Q: What does harmonic transition-state theory on RPBE//rev-vdW-DF2 give for the loss of one H atom from adsorbed HCHO to the Mo(110) surface, leaving HCO* and H*, at a N(CH3)2 precoverage of 4.5 per nm² (1.12 nm² surface supercell) (remark: the layer rearranges into a higher form than its reference, and a lower one may exist; any barrier to entering the layer is left out)?
A: The log10 of the reaction probability per collision from the gas (300 °C, if the layer doesn't block it) is -2.2.

Task: estimate the harmonic transition-state theory on r2SCAN+rVV10//rev-vdW-DF2 result for N2H4* decomposition to 2 NH2* on the (111) surface of iridium already carrying 1.9 cyclopentadienyl (Cp) groups per square nanometer (1.61 nm² surface supercell) (remark: the same calculation in rev-vdW-DF2 missed its lab check on clean surfaces' barriers; the layer has a lower arrangement that the search missed; any barrier to entering the layer is left out).
Answer: log10 of the reaction probability per collision from the gas (300 °C, if the layer doesn't block it) 0.0

Task: estimate the harmonic transition-state theory on rev-vdW-DF2 result for the reaction CoH(PF3)4* → Co(PF3)4* + H* on Co/Si-terminated CoSi(100) precovered with 3.8 I per nm² (1.56 nm² cell) (remark: this method missed its lab check on clean surfaces' barriers; the search may have missed a lower arrangement of the layer; any barrier to entering the layer is left out; may be too fast, as any rise to the separated fragments isn't counted).
Answer: log10 of the reaction probability per collision from the gas (300 °C, if the layer doesn't block it) -5.9

Q: What does harmonic transition-state theory on r2SCAN+rVV10//rev-vdW-DF2 give for the reaction Ru(chd)(CO)3* → Ru(CO)3* + chd* on Ru(10-15) precovered with 5.9 NH per nm² (1.69 nm² cell, chd: 1,3-cyclohexadiene) (remark: the same calculation in rev-vdW-DF2 missed its lab check on clean surfaces' barriers; the layer rearranges into a higher form than its reference, and a lower one may exist; the search may have missed a lower arrangement of the layer; DFT didn't follow the whole path; may be too fast, as any rise to the separated fragments isn't counted)?
A: The log10 of the reaction probability per collision from the gas (300 °C, if the layer doesn't block it) is 0.0.

Q: What does harmonic transition-state theory on RPBE//rev-vdW-DF2 give for H abstraction from CH3OH* forming CH3O* and H* on Rh(211) functionalized with 1.7 acac per nm² (1.78 nm² cell, acac: acetylacetonate) (remark: the barrier may be too high, as the path starts above the reactants' lowest state; any barrier to entering the layer is left out)?
A: The log10 of the reaction probability per collision from the gas (300 °C, if the layer doesn't block it) is -8.5.

Task: estimate the harmonic transition-state theory on optB88-vdW//rev-vdW-DF2 result for the reaction Si3H8* → SiH3SiH2* + SiH3* on Si-terminated NiSi2(111) precovered with 7.8 CO per nm² (1.15 nm² surface supercell) (remark: the same calculation in rev-vdW-DF2 missed its lab check on clean surfaces' barriers; the layer has a lower arrangement that the search missed; counts from the reactant's rearranged layer; the top may be too high, as its layer is in a higher form than the reactant's; the layer is metastable; only an estimate, as no saddle converged).
Answer: log10 of the reaction probability per collision from the gas (300 °C, if the layer doesn't block it) -13.0

Task: estimate the harmonic transition-state theory on r2SCAN+rVV10//rev-vdW-DF2 result for the reaction Al(CH3CH(CH2)CH3)3* → Al(CH3CH(CH2)CH3)2* + CH3CH(CH2)CH3* on Al/Ni-terminated NiAl(110) precovered with 1.2 iPr-dad per nm² (1.64 nm² cell, iPr-dad: 1,4-diisopropyl-1,4-diazabutadiene) (remark: the same calculation in rev-vdW-DF2 missed its lab check on clean surfaces' barriers; any barrier to entering the layer is left out; may be too fast, as any rise to the separated fragments isn't counted).
Answer: log10 of the reaction probability per collision from the gas (300 °C, if the layer doesn't block it) -1.0

Q: What does harmonic transition-state theory on r2SCAN+rVV10//rev-vdW-DF2 give for SiH3Cl* → SiH2Cl* + H* on Si-terminated C54-TiSi2(111) with 15.4 F/nm² preadsorbed (1.36 nm² surface supercell) (remark: the same calculation in rev-vdW-DF2 missed its lab check on clean surfaces' barriers; the layer has a lower arrangement that the search missed; the barrier may be too high, as the path starts above the reactants' lowest state; the surface itself rearranges; counts from the reactant's rearranged layer; the top may be too high, as its layer is in a higher form than the reactant's; may include a further rebuilding of the surface)?
A: The log10 of the reaction probability per collision from the gas (300 °C, if the layer doesn't block it) is -21.6.

Task: estimate the harmonic transition-state theory on r2SCAN+rVV10//rev-vdW-DF2 result for the reaction AlH3(N(CH3)3)* → AlH3* + N(CH3)3* on Al-terminated θ-CuAl2(001) precovered with 2.2 hfac per nm² (1.83 nm² cell, hfac: hexafluoroacetylacetonate) (remark: the same calculation in rev-vdW-DF2 missed its lab check on clean surfaces' barriers; the layer has a lower arrangement that the search missed; the surface itself rearranges; counts from the reactant's rearranged layer; the search may have missed a lower arrangement of the layer; no saddle, and the path may rise further; may be too fast, as any rise to the separated fragments isn't counted).
Answer: log10 of the reaction probability per collision from the gas (300 °C, if the layer doesn't block it) 0.0

Q: What does harmonic transition-state theory on optB88-vdW//rev-vdW-DF2 give for the reaction SiH3CH3* → SiH2CH3* + H* on Ni/Si-terminated NiSi(111) precovered with 5.2 CH3 per nm² (1.16 nm² cell) (remark: the same calculation in rev-vdW-DF2 missed its lab check on clean surfaces' barriers; any barrier to entering the layer is left out; DFT didn't follow the whole path)?
A: The log10 of the reaction probability per collision from the gas (300 °C, if the layer doesn't block it) is -7.7.

Q: What does harmonic transition-state theory on RPBE//rev-vdW-DF2 give for RuO4* → RuO3* + O* on H-precovered, Al-terminated RuAl(100) (16.7 H/nm²) (1.07 nm² surface supercell) (remark: the saddle has no imaginary mode on a rigid slab; the surface itself rearranges; the layer rearranges into a higher form than its reference, and a lower one may exist; may be too fast, as any rise to the separated fragments isn't counted)?
A: The log10 of the reaction probability per collision from the gas (300 °C, if the layer doesn't block it) is 0.0.

Task: estimate the harmonic transition-state theory on r2SCAN+rVV10//rev-vdW-DF2 result for the decomposition of WCl6* to WCl5* + Cl* over silicon-terminated tetragonal WSi2(112) with preadsorbed iodine (4.8 atoms/nm²) (1.24 nm² surface supercell) (remark: the same calculation in rev-vdW-DF2 missed its lab check on clean surfaces' barriers; the saddle has no imaginary mode on a rigid slab; the layer rearranges into a higher form than its reference, and a lower one may exist; may be too fast, as any rise to the separated fragments isn't counted).
Answer: log10 of the reaction probability per collision from the gas (300 °C, if the layer doesn't block it) -0.7

Q: What does harmonic transition-state theory on rev-vdW-DF2 give for the reaction Sc(MeCp)3* → Sc(cyclo[C(CH2)CHCHCHCH])(MeCp)2* + H* on Al/Sc-terminated Al3Sc(111) precovered with 6.9 H per nm² (2.03 nm² surface supercell) (remark: this method missed its lab check on clean surfaces' barriers; the barrier may be too high, as the path starts above the reactants' lowest state; the search may have missed a lower arrangement of the layer; any barrier to entering the layer is left out; may be too fast, as any rise to the separated fragments isn't counted)?
A: The log10 of the reaction probability per collision from the gas (300 °C, if the layer doesn't block it) is -7.0.